- V3Hf2N5 (#187): SevenNet-l3i5 (machine-learned potential) bulk modulus B0 287 GPa